1. tetragonal CoRhScSi2 [I-4m2, #119]: PBEsol cell volume per atom 14.3 A^3/atom
2. α-ThSi2-type Ge2La [I41/amd, #141], uniaxially strained by +1.5% along [001], zero transverse strain: HSE06 (remark: doubtful) DOS near EF (about ±0.2 eV) 0.280 states/eV per atom
3. tetragonal ordered Cs2Te0.5Se0.5 [P4/mmm, #123]: PBEsol elastic stiffness constant C33 21.18 GPa, elastic stiffness constant C44 4.09 GPa, Poisson's ratio (Voigt–Reuss–Hill average) 0.329, longitudinal wave velocity of the polycrystalline aggregate 2.192 km s⁻¹, speed of sound (shear waves, polycrystal) 1.107 km s⁻¹, Debye temperature from elastic constants 98.93 K
4. tetragonal As4BeMgSn2 [I-4, #82]: r²SCAN (remark: doubtful) isotropic average of the lattice thermal conductivity tensor at 300 K 15.54 W/mK, basal-plane (⊥ c) lattice thermal conductivity at T = 300 K 15.77 W/mK, phonon thermal conductivity along the c-axis at 300 K 15.08 W/mK, κl,avg (300 K, no isotope scattering) 16.17 W/mK
5. BaLaCoSe4 [I4mm]: PBEsol elastic stiffness constant C33 78.83 GPa, elastic stiffness constant C44 17.95 GPa, Poisson's ratio (Voigt–Reuss–Hill average) 0.332, longitudinal wave velocity of the polycrystalline aggregate 3.631 km s⁻¹, speed of sound (shear waves, polycrystal) 1.819 km s⁻¹, Debye temperature from elastic constants 209.1 K
6. Cd4Zn2SeS3Te2 [C2], -4.5% biaxial strain in the (001) plane: r²SCAN cell volume per atom 25.8 A^3/atom
7. Al2AsSb [Pmn21], at 1.5 GPa: HSE06 calculated VBM–CBM gap 1.39 eV
8. rhombohedral AsSSc2 [R-3m, #166]: r²SCAN DOS near EF (about ±0.2 eV) 0.373 states/eV per atom, average Fermi velocity 6.306 10⁵ m/s, polarization-averaged intraband plasma energy 4.956 eV, ωp (basal plane) 4.875 eV, free-carrier plasma energy in the c direction 5.115 eV, ρ0λ averaged over transport directions 14.13 10⁻¹⁶ Ω m²
9. monoclinic Hg2MgS3 [Cc, #9]: MACE-MPA-0 (machine-learned potential) lowest zone-center optical phonon frequency (negative if imaginary) 26.55 cm^-1
10. OsGe [P213]: rSCAN (remark: doubtful: it includes the strain energy of another functional's geometry) enthalpy of formation 0.10 eV atom⁻¹
11. rhombohedral Hg7Se3Te4 [R3m, #160]: r²SCAN calculated VBM–CBM gap 0.00 eV
12. orthorhombic AlMo [Pmma, #51]: MACE-MPA-0 (machine-learned potential) (remark: without LO-TO splitting) highest-frequency Γ mode without LO–TO splitting 287 cm^-1